First-principles data

LuCoNiAs2 (space group P4/nmm) | r²SCAN | density 9.663 g/cm³ | mean distance to the nearest neighbour 2.458 Å | lattice constant a 4.051 Å | lattice constant c 9.266 Å | mean distance from the Lu site to its 18 nearest neighbours 3.127 Å
BNH5I (space group Cmc21) | HSE06+D3 | density 2.546 g/cm³ | mean distance to the nearest neighbour 1.247 Å | lattice constant a 7.216 Å | lattice constant b 6.565 Å | lattice constant c 8.634 Å | mean distance from the I site to its first shell of neighbours 2.292 Å
ScPdNS (space group P4/mmm) | r²SCAN | density 5.774 g/cm³ | mean distance to the nearest neighbour 2.361 Å | lattice constant a 3.339 Å | lattice constant c 5.092 Å | mean distance from the Pd site to its 6 nearest neighbours 2.423 Å
SrNbNO2 (space group P4/mmm) | r²SCAN | density 5.686 g/cm³ | mean distance to the nearest neighbour 2.187 Å | lattice constant a 4.032 Å | lattice constant c 4.068 Å | shortest distance from Nb to another atom 2.016 Å
CoCu7 (space group P-6m2) | r²SCAN | density 8.381 g/cm³ | mean distance to the nearest neighbour 2.354 Å | lattice constant a 4.003 Å | lattice constant c 7.192 Å | mean distance from the Co site to its 11 nearest neighbours 2.486 Å
SnGeGa4Se8 (space group R3m) | GGA-PBEsol | density 5.479 g/cm³ | mean distance to the nearest neighbour 2.555 Å | lattice constant a 7.699 Å | lattice constant c 19.52 Å | mean distance from the Ga site to its first shell of neighbours 2.611 Å
LiZn2ScO4 (space group Ama2) | HSE | density 4.209 g/cm³ | mean distance to the nearest neighbour 1.963 Å | lattice constant a 6.532 Å | lattice constant b 6.540 Å | lattice constant c 9.112 Å
PbZnSn2SeS3 (space group Cm) | GGA-PBEsol | density 6.056 g/cm³ | mean distance to the nearest neighbour 2.630 Å | lattice constant a 13.27 Å | lattice constant b 3.922 Å | lattice constant c 7.319 Å | β of the conventional cell 99.42 °
SnPtS2Se2 (space group Pm) | rev-vdW-DF2 | density 6.559 g/cm³ | mean distance to the nearest neighbour 2.512 Å | lattice constant a 8.125 Å | lattice constant b 3.722 Å | lattice constant c 9.024 Å | β of the conventional cell 96.14 °
AgCuZnSnSe4 (space group C2), chemically ordered, C2 | HSE | density 5.573 g/cm³ | mean distance to the nearest neighbour 2.493 Å | lattice constant a 8.334 Å | lattice constant b 11.46 Å | lattice constant c 13.23 Å | β of the conventional cell 108.4 °
CdSiAsN (space group I2_12_12_1) | r²SCAN | density 5.415 g/cm³ | mean distance to the nearest neighbour 2.089 Å | lattice constant a 5.199 Å | lattice constant b 5.826 Å | lattice constant c 9.292 Å | mean distance from the N site to its 2 nearest neighbours 1.726 Å
LaCoSi2 (space group Cmcm) | r²SCAN | density 5.897 g/cm³ | mean distance to the nearest neighbour 2.501 Å | lattice constant a 4.233 Å | lattice constant b 16.55 Å | lattice constant c 4.083 Å | mean distance from the Co site to its 5 nearest neighbours 2.351 Å
FeNi2Co9N3 (space group P-3m1) | r²SCAN | density 8.104 g/cm³ | mean distance to the nearest neighbour 2.000 Å | lattice constant a 5.245 Å | lattice constant c 6.414 Å | mean distance from the Ni site to its 12 nearest neighbours 2.628 Å
InSb4Al2N7 (space group R3m) | GGA-PBEsol | density 5.831 g/cm³ | mean distance to the nearest neighbour 2.071 Å | lattice constant a 3.258 Å | lattice constant c 70.04 Å | mean distance from the Sb site to its 4 nearest neighbours 2.338 Å
C2H8Cl2N4Te2Zn (space group P-1) | HSE06+D3 | density 2.589 g/cm³ | mean distance to the nearest neighbour 1.359 Å | lattice constant a 7.507 Å | lattice constant b 7.653 Å | lattice constant c 12.58 Å | mean distance from the Te site to its first shell of neighbours 2.107 Å
V4ZnSnC2 (space group P-6m2) | r²SCAN | density 6.765 g/cm³ | mean distance to the nearest neighbour 2.215 Å | lattice constant a 2.999 Å | lattice constant c 12.98 Å | mean distance from the V site to its 3 nearest neighbours 2.027 Å
YC (space group Cmcm) | r²SCAN | density 5.183 g/cm³ | mean distance to the nearest neighbour 2.091 Å | lattice constant a 3.394 Å | lattice constant b 12.99 Å | lattice constant c 2.934 Å | mean distance from the C site to its 2 nearest neighbours 1.669 Å
Zr3RhFe2Al3 (space group P-62m) | r²SCAN | density 6.514 g/cm³ | mean distance to the nearest neighbour 2.600 Å | lattice constant a 7.025 Å | lattice constant c 3.395 Å | mean distance from the Zr site to its 11 nearest neighbours 2.881 Å
YPt2Si (space group P6_3/mmc) | r²SCAN | density 11.62 g/cm³ | mean distance to the nearest neighbour 2.644 Å | lattice constant a 4.235 Å | lattice constant c 9.334 Å | mean distance from the Si site to its 6 nearest neighbours 2.547 Å
Co2IrNi (space group P4/mmm) | GGA-PBEsol | density 13.43 g/cm³ | mean distance to the nearest neighbour 2.526 Å | lattice constant a 3.574 Å | lattice constant c 3.570 Å | mean distance from the Ir site to its 12 nearest neighbours 2.526 Å
GeSe2 (space group P6_3/mmc) | r²SCAN+rVV10 | density 5.926 g/cm³ | mean distance to the nearest neighbour 2.673 Å | lattice constant a 3.664 Å | lattice constant c 11.11 Å | shortest distance from Ge to another atom 2.673 Å; vs lab value: GeSe2 (amorphous): density = 4.16 g/cm³ (293 K)
U2Ru3Al (space group P63/mmc) | GGA-PBEsol | density 13.61 g/cm³ | mean distance to the nearest neighbour 2.547 Å | lattice constant a 5.528 Å | lattice constant c 7.436 Å | mean distance from the Ru site to its 12 nearest neighbours 2.832 Å
LaF3 (space group P63/mmc) | GGA-PBEsol | density 6.046 g/cm³ | mean distance to the nearest neighbour 2.394 Å | lattice constant a 4.129 Å | lattice constant c 7.287 Å | mean distance from the La site to its 11 nearest neighbours 2.553 Å; vs lab value: a = 4.149 Å (290 K, Z=2 subcell); LaF3 (P-3c1): density = 5.94 g/cm³ (given as specific gravity)
Sn2TiS6 (space group P-31m) | r²SCAN+rVV10 | density 3.985 g/cm³ | mean distance to the nearest neighbour 2.491 Å | lattice constant a 6.246 Å | lattice constant c 5.890 Å | mean distance from the Sn site to its 6 nearest neighbours 2.559 Å